DFT results

As measured, SnO2 (P42/mnm) has a band gap of 3.6 eV (bulk). rutile tin dioxide was studied in HSE06, where its calculated smallest valence-to-conduction band separation at the same k-point equals 2.84 eV and its calculated SOC-corrected band gap equals 2.85 eV.
Within HSE06, monoclinic CsSbTe4 (space group #14) is found to have a calculated smallest valence-to-conduction band separation at the same k-point of 0.52 eV and a calculated SOC-corrected band gap of 0.37 eV.
Within HSE06, monoclinic Ta2Zr2Hf2O13 (space group #12) is found to have a calculated smallest valence-to-conduction band separation at the same k-point of 5.00 eV.
Within HSE06, trigonal Gd3O3N (space group #162) is found to have a calculated smallest valence-to-conduction band separation at the same k-point of 1.87 eV.
beta-tellurium trioxide was studied in HSE06, where its calculated smallest valence-to-conduction band separation at the same k-point equals 2.95 eV.
monoclinic ordered Pt4IrTe1.5Se8.5 (space group #6) was studied in HSE06, where its calculated smallest valence-to-conduction band separation at the same k-point equals 0.86 eV.
Within HSE06, triclinic In9Cu3Se14 (space group #1) is found to have a calculated smallest valence-to-conduction band separation at the same k-point of 1.63 eV and a calculated SOC-corrected band gap of 1.55 eV.
orthorhombic CdRb2Ge (space group #63) was studied in HSE06, where its calculated smallest valence-to-conduction band separation at the same k-point equals 0.66 eV and its calculated SOC-corrected band gap equals 0.53 eV.
tetragonal ZnB2S4 (space group #82) was studied in HSE06, where its calculated smallest valence-to-conduction band separation at the same k-point equals 3.71 eV.
Within HSE06, tetragonal GaHg2AgS4 (space group #121) is found to have a calculated smallest valence-to-conduction band separation at the same k-point of 1.22 eV.
tetragonal Al3CuP2Se2 (space group #115) was studied in HSE06, where its calculated smallest valence-to-conduction band separation at the same k-point equals 1.89 eV and its calculated SOC-corrected band gap equals 1.85 eV.
Within r2SCANh, hexagonal W3TiO8 (space group #186) is found to have a calculated smallest valence-to-conduction band separation at the same k-point of 1.64 eV, a calculated SOC-corrected band gap of 1.55 eV and a calculated density of 8.85 g cm⁻³.